{"formula": "the reaction Rh(cod)(Cp)* → Rh(cyclo[CH2CH2CHCHCH2CHCHCH])(Cp)* + H* on Rh(211) precovered with 7.9 NH per nm²", "case": "1.78 nm² cell, cod: 1,5-cyclooctadiene", "xc": "harmonic transition-state theory on rev-vdW-DF2", "remark": "this method missed its lab check on clean surfaces' barriers; may be too fast, as any rise to the separated fragments isn't counted", "log10 k_fwd (s⁻¹) at 200 °C": 0.7, "log10 k_fwd (s⁻¹) at 300 °C": 2.8, "log10 k_fwd (s⁻¹) at 400 °C": 4.3}
{"formula": "elementary step NH3* → NH2* + H* over Ru(10-15) in the presence of 1.8 adsorbed PhEt molecules per nm²", "case": "1.69 nm² cell, PhEt: ethylbenzene", "xc": "harmonic transition-state theory on optB88-vdW//rev-vdW-DF2", "remark": "the same calculation in rev-vdW-DF2 missed its lab check on clean surfaces' barriers", "log10 k_fwd (s⁻¹) at 200 °C": 4.2, "log10 k_fwd (s⁻¹) at 300 °C": 5.7, "log10 k_fwd (s⁻¹) at 400 °C": 6.9, "log10 of the reverse rate constant in s⁻¹ at 300 °C, per site at unit coverages": -1.5}
{"formula": "the reaction HCOOH* → COOH* + H* on Mo(321) precovered with 1.2 C6H6 per nm²", "case": "1.67 nm² cell", "xc": "harmonic transition-state theory on optB88-vdW//rev-vdW-DF2", "remark": "the same calculation in rev-vdW-DF2 missed its lab check on clean surfaces' barriers", "log10 k_fwd (s⁻¹) at 200 °C": 10.2, "log10 k_fwd (s⁻¹) at 300 °C": 10.7, "log10 k_fwd (s⁻¹) at 400 °C": 11.0, "log10 of the reverse rate constant in s⁻¹ at 300 °C, per site at unit coverages": 4.2}
{"formula": "reaction Ir(C2H4)2(acac)* → Ir(C2H4)2* + acac* on Ir(111) precovered with 5.0 C2H5 per nm²", "case": "1.61 nm² cell, acac: acetylacetonate", "xc": "harmonic transition-state theory on r2SCAN+rVV10//rev-vdW-DF2", "remark": "the same calculation in rev-vdW-DF2 missed its lab check on clean surfaces' barriers; the barrier may be too high, as the path starts above the reactants' lowest state; DFT didn't follow the whole path; may be too fast, as any rise to the separated fragments isn't counted", "log10 k_fwd (s⁻¹) at 200 °C": -15.7, "log10 k_fwd (s⁻¹) at 300 °C": -11.0, "log10 k_fwd (s⁻¹) at 400 °C": -7.7, "log10 of the reactive sticking probability at 300 °C, assuming no blocking by the layer": -21.7}